Computed values

| Crystal | Case | Theory | Remark | Result |
|---|---|---|---|---|
| amorphous InGaZnO4 of low density (5.24 g/cm³) | 11 non-hydroxyl O atoms (those within 4 Å of the defect) at interstitial H (charge -1; as a hydroxyl; nearest metals Zn at 2.4 Å, Zn at 2.4 Å, Ga at 2.6 Å, In at 2.9 Å and In at 3.5 Å) | r²SCAN | not checked against measurements; a learned potential made the glass; it may ionize in a larger cell; metals trap two of the electrons, and in HSE06 such forms are almost never as stable as charge +1; without the cell's charged background, about 0.2 eV higher per unit of positive charge | mean initial-state O 1s binding-energy shift (relative to the same atoms without the defect) -0.23 eV |
| SiO2 in a low-density amorphous state | reaction Si-O + HF → Si-F + H-O of one molecule with one Si-O bond, state: before adding the molecule, site: one bond picked for low ETS, r = 1.62 Å, attacked Si coordination: 4 O, leaving O coordination: 2 Si at 129° to the bond | r²SCAN+rVV10 | the glass is a bond-switching model | Bader charge of the attacked Si 3.26 e; Bader charge of the leaving O -1.63 e |
| gaseous TaCl5(OH2)⁻ | doublet, anion of: aquapentachlorotantalum | ωB97X-D3(BJ) | - | Hirshfeld charge on the Ta atom 0.38 e; least positive Hirshfeld charge on one Cl atom -0.35 e; most positive Hirshfeld charge on one Cl atom -0.26 e; Hirshfeld charge on the aqua ligand 0.13 e; Hirshfeld spin population on the Ta atom 0.78; lowest Hirshfeld spin population on one Cl atom 0.01 |
| a-Si3N4 with an areal density of 4.3 per nm² for NH2 and 4.3 per nm² for NH | bis(tert-butylimido)bis(dimethylamido)molybdenum adsorbed on a full inhibitor layer of acetic acid (bound by AcOH + NH2* → C2H3O2* + NH3; 4.3 per nm²), less one molecule per cell,, 1.16 nm² supercell | rev-vdW-DF2//r²SCAN+rVV10 | not checked against measurements; one patch of a glass that a learned potential made; the slab has a lower form | molecular adsorption energy (negative if bound) -0.84 eV |